DFT results

r2SCAN meta-GGA predicts that monoclinic NbAsO4 (P2_1, No. 4) has a hole mass (at 6° from a) of 2.3 m_e, a hole mass (along b) of 6.1 m_e and a hole mass (at 6° from the normal to the ab plane) of 6.9 m_e. r2SCAN meta-GGA predicts that tetragonal ThAu2Al2 (P4/nmm, No. 129) (remark: metallic, and in good metals electrons carry most of the heat) has an electronic thermal conductivity by Wiedemann Franz at 300 K of 38 W/(m K), a bulk over shear modulus of 2.29, a longitudinal sound speed of 4.21 km/s, a transverse sound speed of 2.21 km/s, a mean sound speed of 2.47 km/s, a Debye temperature of 271 K and a minimum lattice thermal conductivity of 0.65 W/(m K). r2SCAN meta-GGA predicts that RhPd2Au (R-3m) has a states at the Fermi level of 0.93 per eV per atom. r2SCAN meta-GGA predicts that monoclinic Ba2LaNbO6 (P2_1/c, No. 14) has a mean electron mass of 0.88 m_e. r2SCAN meta-GGA gives orthorhombic Mg3Ga3Sn (Cmmm, No. 65) a width of hyperbolic range of 0.00 eV and a mean interband ε2 from 800 to 2500 nm of 95. r2SCAN meta-GGA predicts that hexagonal Sc10RuAl3 (P6_3/mmc, No. 194) has a resistivity times mean free path along worst axis of 40.8 ×10⁻¹⁶ Ω m². r2SCAN meta-GGA predicts that NiPt3Ag2 (P-3m1) has a nearest neighbours (Ni–Pt) of 2.59 Å, a nearest neighbours (Ag–Ag) of 2.77 Å and a nearest neighbours (Pt–Pt) of 2.77 Å. r2SCAN meta-GGA predicts that monoclinic Ca2AgZn2 (C2/c, No. 15) has an interband ε2 (0.5 eV) of 102, an interband ε2 (0.75 eV) of 50, an interband ε2 (1 eV) of 34, an interband ε2 (1.25 eV) of 27, an interband ε2 (1.5 eV) of 17 and an interband ε2 (2 eV) of 8.9. r2SCAN meta-GGA gives BaPtZn2Ga (Imm2) an interband ε2 (0.5 eV) of 72, an interband ε2 (0.75 eV) of 50, an interband ε2 (1 eV) of 40, an interband ε2 (1.25 eV) of 33, an interband ε2 (1.5 eV) of 28 and an interband ε2 (2 eV) of 17. r2SCAN+rVV10 gives tetragonal YSnSe (I4/mmm, No. 139) a permittivity at 633 nm (ε1) of 2.3 and a permittivity at 633 nm (ε2) of 5.1. r2SCAN meta-GGA predicts that CoRh6Ir (P4/mmm) has a states at Fermi level with spin-orbit coupling of 0.97 per eV per atom and a cohesive energy with spin-orbit coupling of 5.32 eV/atom. r2SCAN meta-GGA gives tetragonal AgInGeO4 (I-4, No. 82) a gap slope with pressure of -49.0 meV/GPa, a calculated gap slope with log volume of 2.80 eV, a calculated least direct gap slope with log volume of 1.46 eV and a hydrostatic bulk modulus of 57.2 GPa. r2SCAN meta-GGA predicts that tetragonal Fe2NiPd (I4/mmm, No. 139) has a nearest neighbours (Fe–Fe) of 2.60 Å and a nearest neighbours (Ni–Pd) of 2.60 Å. r2SCAN meta-GGA gives ErMgAg (P-62m) (remark: metallic, and in good metals electrons carry most of the heat) a bulk over shear modulus of 3.28, a longitudinal sound speed of 3.53 km/s, a transverse sound speed of 1.64 km/s, a mean sound speed of 1.85 km/s, a Debye temperature of 194 K and a minimum lattice thermal conductivity of 0.47 W/(m K). r2SCAN+rVV10 gives hexagonal HfZrBiSb (P-6m2, No. 187) a field gradient Vzz (Hf) of -7.62 ×10²¹ V/m², a field gradient's asymmetry (Hf) of 0.00, a quadrupole coupling size (Hf) of 621 MHz, a highest NQR line (Hf) of 133 MHz, a field gradient Vzz (Zr) of -2.95 ×10²¹ V/m² and a field gradient's asymmetry (Zr) of 0.00. r2SCAN meta-GGA predicts that monoclinic Ti5Bi2 (C2/m, No. 12) has a volume of 19.1 Å³/atom.